DFT results

[PBEsol] ZrO2 in the tetragonal P42/nmc structure with La replacing 12.5% of the cations, charge-balanced by vacancies on 3.12% of the O sites, coherent with the (001) plane of the polar phase at -2% biaxial strain, in its own most stable orientation, one SQS supercell (Zr28La4O62) (remark: not checked against measurements; the tetragonal cell is distorted, and is tetragonal only on average): mean high-frequency relative permittivity = 5.46
[r²SCAN on HSE06 geometries] alpha-quartz silica, defect pair of carbon on the oxygen site and carbon on the oxygen site (C_O–C_O), charge -1, spin 1/2, about C1 symmetry, nucleus: Si with 3 O at 1.62 to 1.64 Å and 1 C at 1.80 Å, 1.8 Å from the atom with the most spin (remark: the isotropic part lacks core polarization): ²⁹Si isotropic hyperfine coupling constant = 13.8 MHz, silicon-29 dipolar hyperfine coupling constant (A∥ − A_iso)/2 = -2.34 MHz
[ωB97M-V//ωB97X-D3(BJ)] gaseous Fe(CO), name: carbonyliron (remark: not checked against measurements; spin-contaminated): anion VDE = 0.83 eV
[r²SCAN+rVV10] single Nb adatom on the bare Ti termination of TiN(111) (remark: this method missed its lab check on barriers; the program warned about an electronic state; the slab's magnetism may be an artefact): adatom migration barrier for hopping in the most favourable direction = 0.200 eV
[LAK on r²SCAN geometries] GaAs:C (F-43m, N_C = 3.4×10²⁰ cm⁻³, 1.56% of As sites), neutral dopants in a periodic supercell, undoped r2SCAN lattice parameters, without SOC (remark: not checked against measurements): distance of EF below the VB edge (undoped host, equal number of holes, jellium countercharge) = 0.141 eV
[r²SCAN-D4//ωB97X-D3(BJ)] gas-phase dissociative ionization e⁻ + SiF2(NMe2) → SiF2 + NMe2⁺ + 2 e⁻ (remark: not checked against measurements; a ground state's spin is unsure; the ion is taken intact, though it has a lower isomer): thermochemical reaction threshold ΔE(0 K) = 10.78 eV
[PBE0-D3(BJ)/SMD//B3LYP-D4] aqueous cleavage of the B-O bond of B(OH)2-OSi(OH)3 (a cluster model of borosilicate glass) by HF with H3PO4, extra explicit H2O: 3, etchant: 1 mol/L, preassociated, mechanism: associative, path: alternative to lowest found (remark: this method missed its lab check): Gibbs free energy barrier at 25 °C (largest rise from the reactants or any preceding minimum) = 60.6 kJ/mol
[PBEsol ΔSCF on r²SCAN geometries] aluminum nitride, oxygen interstitial defect (O_i), charge 0, atom: Al with 1 O at 1.73 Å and 3 N at 1.86 to 1.88 Å, 1.7 Å from the defect (remark: such values missed their lab check, which had only other elements): Al 2p BE shift vs. pristine crystal = 0.05 eV
[HSE06 ΔSCF on r²SCAN+rVV10 geometries] hydroxylated (-111) surface of monoclinic HfO2 with 2.3 terminal and 2.3 bridging OH groups per nm², N atom (in C9H24HfN3O3; bonded to 2 C and Hf, and to Hf of the surface; one of 2 alike) of the adsorbed product of the step O-Hf(NEtMe)3* + O3 → O-Hf(NEtMe)2(NMeCHMe-OOOH)* (earlier: Hf(NEtMe)4 binds at O-H and loses NEtMe as HNEtMe), θ = 0.76 nm⁻² (remark: not checked against measurements; the product may have lower forms): XPS chemical shift of N 1s referenced to N bonded to 2 C and one Hf in TEMAHf vapor = 0.48 eV
[DD-r²SCAN] silicon, substitutional iridium impurity (Ir_Si), ground-state configuration in each charge state: relaxation volume in charge state 0 = -2.8 Å3, rate of change of formation energy with (001) in-plane biaxial tensile strain at charge 0 = 22 meV/%, strain sensitivity of the defect formation energy under [110] uniaxial tensile stress, signed minimum over orientations (q = 0) = -16 meV/%, rate of change of the formation energy with uniaxial-stress tensile strain along [110], q = 0, highest value over orientations = 37 meV/%
[r²SCAN+rVV10] free-standing (001) slab of nonpolar orthorhombic (Pbcn) Hf0.5Zr0.5O2 with 5 cation layers, indexed with a = 5.0 Å, b = 5.7 Å, c = 5.2 Å, alternating Hf/Zr layers, no adsorbates (remark: not checked against measurements): cation layer 1–2 spacing (surface layer = 1, avg. of both sides) = 2.577 Å, cation layer 2–3 spacing (surface layer = 1, avg. of both sides) = 2.621 Å
[PBE0-D3(BJ)//ωB97X-D3(BJ)] gas-phase ligand exchange Cu(acac)2 + SiH2Cl2 → Cu(acac)Cl + SiH2ClOC(CH3)(CHC(CH3)(O)), acac: acetylacetonate (remark: not checked against measurements): ΔH‡ (298 K, doublet path, vs. separated reactants) = 49.6 kJ/mol